First-principles data

When a neutral Sc vacancy in MgScAlO4 (space group Imma) (28-atom cell) is calculated with TM, the net spin magnetic moment per cell is 3.001 μB and the largest local magnetic moment (spin contribution) is 0.556 μB. When neutral interstitial nitrogen (Nᵢ) in InGa₆AlN₈ (space group P3m1) (48-site supercell) is calculated with GGA-PBEsol, the net spin magnetic moment per cell is 1 μB and the largest local magnetic moment (spin contribution) is 0.223 μB. We ran PBEsol+SOC on rhodium replacing aluminum (Rh(Al)) (next to 1 N) in Al₆C₃N₂ (space group R3̄m) (1/24 substitution) (remark: doubtful: the moment doesn't fit the electron count, so bands are partly filled on this k-mesh) and found that its net spin magnetic moment per cell is 0.678 μB, its largest local magnetic moment (spin contribution) is 0.320 μB and its maximum absolute site-resolved orbital moment m_orb is 0.034 μB. When palladium replacing calcium (Pd(Ca)) in rock-salt calcium oxide (1/16 substitution) is calculated with DFT-LDA, the net spin magnetic moment per cell is 2 μB and the largest local magnetic moment (spin contribution) is 1.140 μB. We ran vdW-DF2 on a neutral interstitial fluorine atom (Fᵢ) in Cs₅Br₃I₂ (space group C2/m) (30-site supercell) and found that its net spin magnetic moment per cell is 0.907 μB and its largest local magnetic moment (spin contribution) is 0.099 μB. We ran r²SCAN on a neutral zinc-on-tellurium antisite defect (Zn(Te)) in CdZn₃Se₃Te (space group R3m) (32-site supercell) and found that its net spin magnetic moment per cell is 2 μB and its largest local magnetic moment (spin contribution) is 0.236 μB. We ran GGA-PBEsol on gallium replacing manganese (Ga(Mn)) in Ca₂MnSe₃ (space group Cmcm) (1/6 substitution) and found that its net spin magnetic moment per cell is 24 μB and its largest local magnetic moment (spin contribution) is 4.019 μB. When a neutral missing magnesium atom (V(Mg)) (next to 3 S and 1 Se) in Mg₂Cd₂S₃Se (space group Cm) (32-site supercell) is calculated with r²SCAN, the net spin magnetic moment per cell is 2 μB and the largest local magnetic moment (spin contribution) is 0.387 μB. We ran GGA-PBEsol on silicon replacing phosphorus (Si(P)) (site 1 of 2) in Al₅P₂As₂Sb (space group R3m) (1/8 substitution) (remark: doubtful: the moment doesn't fit the electron count, so bands are partly filled on this k-mesh) and found that its net spin magnetic moment per cell is 0.555 μB and its largest local magnetic moment (spin contribution) is 0.056 μB. We ran r²SCAN on silicon replacing phosphorus (Si(P)) in Na₃Sr₃P₂Sb (space group P31m) (1/6 substitution) and found that its net spin magnetic moment per cell is 0.998 μB and its largest local magnetic moment (spin contribution) is 0.178 μB. When a neutral missing tantalum atom (V(Ta)) in Ag₃TaSe₂Te₂ (space group Cmm2) (32-site supercell) is calculated with r²SCAN (remark: doubtful: the moment doesn't fit the electron count, so bands are partly filled on this k-mesh), the net spin magnetic moment per cell is 1.49 μB and the largest local magnetic moment (spin contribution) is 0.297 μB. We ran r²SCAN+rVV10 on a neutral missing lanthanum atom (V(La)) in La₃CrAlS₇ (space group P6₃) (24-site supercell) and found that its net spin magnetic moment per cell is 5.007 μB and its largest local magnetic moment (spin contribution) is 2.801 μB. When a neutral missing indium atom (V(In)) (site 2 of 3) in Sc₂In₃Ga₃N₈ (space group Cm) (32-site supercell) is calculated with r²SCAN, the net spin magnetic moment per cell is 3 μB and the largest local magnetic moment (spin contribution) is 0.710 μB. We ran GGA-PBEsol on a neutral missing calcium atom (V(Ca)) in potassium calcium chloride (space group Cmcm) (30-site supercell) and found that its net spin magnetic moment per cell is 2 μB. When Hf substituting for Ni in ilmenite NiTiO3 (space group R-3) (1 in 8) is calculated with GGA-PBEsol (remark: not the ground state), the net spin magnetic moment per cell is 12 μB and the largest local magnetic moment (spin contribution) is 1.402 μB. We ran HSE06+SOC on S substituting for I in TlBr2I (space group P63/mmc) (1 in 8) and found that its net spin magnetic moment per cell is 1 μB, its largest local magnetic moment (spin contribution) is 0.489 μB and its maximum absolute site-resolved orbital moment m_orb is 0.436 μB. We ran LDA+U on a neutral interstitial lithium atom (Liᵢ) in CsMnCrF₆ (space group P312) (27-site supercell) and found that its net spin magnetic moment per cell is 25 μB and its largest local magnetic moment (spin contribution) is 4.540 μB. When a neutral Bi vacancy (8-fold site) in SrMnBi2 (space group C2) (32-atom cell) is calculated with vdW-DF2 (remark: doubtful), the net spin magnetic moment per cell is 0.002 μB and the largest local magnetic moment (spin contribution) is 3.575 μB. When arsenic replacing oxygen (As(O)) (4-fold site) in magnesium metasilicate perovskite (1/24 substitution) is calculated with DFT-LDA, the net spin magnetic moment per cell is 1 μB and the largest local magnetic moment (spin contribution) is 0.346 μB. We ran GGA-PBEsol on zinc replacing thallium (Zn(Tl)) (site 1 of 2) in RbScTl₂Cl₆ (space group R3) (25% Zn-doped) and found that its net spin magnetic moment per cell is 1 μB and its largest local magnetic moment (spin contribution) is 0.305 μB. We ran PBEsol+SOC on Hg substituting for Tl in GdTlSe2 (space group R-3m) (1 in 7) (remark: doubtful) and found that its net spin magnetic moment per cell is 48.68 μB, its largest local magnetic moment (spin contribution) is 6.729 μB and its maximum absolute site-resolved orbital moment m_orb is 0.053 μB. We ran r²SCAN on a neutral missing nitrogen atom (V(N)) (site 2 of 6) in W₂MoAl₃N₆ (space group P3m1) (48-site supercell) (remark: doubtful) and found that its net spin magnetic moment per cell is 2.932 μB. We ran r²SCAN on copper replacing tin (Cu(Sn)) in cassiterite (tin dioxide) (1/8 substitution) (remark: doubtful: the moment doesn't fit the electron count, so bands are partly filled on this k-mesh) and found that its net spin magnetic moment per cell is 0.500 μB and its largest local magnetic moment (spin contribution) is 0.236 μB. We ran GGA-PBEsol on sulfur replacing chlorine (S(Cl)) in Sr₂HFCl₂ (space group P4̄m2) (1/16 substitution) and found that its net spin magnetic moment per cell is 1 μB.